First-principles data

According to r2SCAN, monoclinic Rh<sub>2</sub>TiS<sub>4</sub> (C2/m) has a mean atomic volume of 17.0 Å3/atom.
At the r2SCAN+rVV10 level, monoclinic potassium thiobenzoate (C2/c) shows a mean atomic volume of 11.9 Å3/atom.
According to r2SCAN, orthorhombic Hf<sub>2</sub>Zr<sub>3</sub>Cu<sub>3</sub> (Immm) has a mean atomic volume of 18.6 Å3/atom.
At the r2SCAN level, tetragonal AgCu<sub>2</sub>InF<sub>8</sub> (I-4) shows a mean atomic volume of 12.5 Å3/atom.
At the r2SCAN level, tetragonal BaAuAl<sub>2</sub>Si (I4mm) shows a mean atomic volume of 21.8 Å3/atom.
At the r2SCAN+U level, monoclinic Ag<sub>2</sub>FeF<sub>6</sub> (C2/m) shows a mean atomic volume of 13.6 Å3/atom.
According to r2SCAN+U, rhombohedral yttrium nickelate (R-3c) has a mean atomic volume of 10.5 Å3/atom.
At the r2SCAN+rVV10 level, monoclinic Cs<sub>3</sub>CeY<sub>2</sub>Se<sub>6</sub> (C2/m) shows a mean atomic volume of 33.0 Å3/atom.
At the r2SCAN level, Tl(BF4)F (P-1) shows a mean atomic volume of 15.4 Å3/atom.
At the r2SCAN+rVV10 level, LuH2Br (R-3m) shows a mean atomic volume of 14.5 Å3/atom.
At the r2SCAN level, monoclinic Ta<sub>5</sub>Nb<sub>5</sub>W<sub>2</sub> (C2/m) shows a mean atomic volume of 17.6 Å3/atom.
At the r2SCAN level, ErPa4O10 (I4/m) shows a mean atomic volume of 13.3 Å3/atom.